TlHgBr$_3$ (P2$_1$/m, monoclinic) was studied in r²SCAN+rVV10, where its layer electron affinity equals 4.53 eV, its layer thickness between outermost nuclei equals 7.53 Å, its layer spacing in the crystal equals 8.46 Å and its shortest contact between layers equals 3.35 Å.